Computed values

harmonic transition-state theory on optB88-vdW//rev-vdW-DF2 run on reaction SiH2Cl2* → SiHCl2* + H* on Si-terminated CoSi2(111) precovered with 6.3 CH2CHCH2 per nm², A = 1.12 nm² (remark: the same calculation in rev-vdW-DF2 missed its lab check on clean surfaces' barriers; the surface itself rearranges; an adsorbed state may be short-lived; the search may have missed a lower arrangement of the layer; the barrier may be too low, as DFT didn't follow the whole path; a lower path may have been missed) finished: log10 of the backward rate constant in s⁻¹ (300 °C, per site at unit coverages) = 5.9
harmonic transition-state theory on RPBE//rev-vdW-DF2 run on bond scission of adsorbed AlCl2 that gives AlCl* and Cl* on tungsten (110) finished: log10 of the backward rate constant in s⁻¹ (300 °C, per site at unit coverages) = 5.7
harmonic transition-state theory on RPBE//rev-vdW-DF2 run on H transfer to the surface, SiH3OC(CH3)(CHC(CH3)(O))* → SiH2OC(CH3)(CHC(CH3)(O))* + H*, on Ni/Si-terminated NiSi(111) (remark: the barrier may be too low, as DFT didn't follow the whole path) finished: log10 of the backward rate constant in s⁻¹ (300 °C, per site at unit coverages) = 3.7, log10 of the reaction probability per collision from the gas (300 °C) = -5.9
harmonic transition-state theory on rev-vdW-DF2 run on the reaction MoOCl4* → MoCl4* + O* on Si-terminated Mo5Si3(110) (remark: this method missed its lab check on barriers; a bond is so stretched that an adsorbate may be little more than its pieces; it probably has a faster way to split; further bonds break past the saddle) finished: log10 of the backward rate constant in s⁻¹ (300 °C, per site at unit coverages) = 1.0
harmonic transition-state theory on RPBE//rev-vdW-DF2 run on the reaction SiHCl* → SiCl* + H* on Ru(0001) finished: log10 of the backward rate constant in s⁻¹ (300 °C, per site at unit coverages) = 10.4
harmonic transition-state theory on RPBE//rev-vdW-DF2 run on Ti(NH3)Br3* dissociation into TiBr3* and NH3* on the N/Ti-terminated TiN(100) surface (remark: a lower minimum than the products' lies just after the saddle) finished: log10 of the backward rate constant in s⁻¹ (300 °C, per site at unit coverages) = 7.5
harmonic transition-state theory on r2SCAN+rVV10//rev-vdW-DF2 run on step in which adsorbed Mo(CO)6 and adsorbed O react to give adsorbed Mo(CO)5 and adsorbed CO2 on Mo(111) (remark: the same calculation in rev-vdW-DF2 missed its lab check on barriers) finished: log10 of the backward rate constant in s⁻¹ (300 °C, per site at unit coverages) = -3.1
harmonic transition-state theory on rev-vdW-DF2 run on reaction Al(CH2CHCH2)(N(CH3)2)2* → Al(CH2CHCH2)(N(CH3)2)* + N(CH3)2* on Al/Co-terminated CoAl(110) (remark: this method missed its lab check on barriers) finished: log10 of the backward rate constant in s⁻¹ (300 °C, per site at unit coverages) = 9.7, log10 of the reaction probability per collision from the gas (300 °C) = 0.0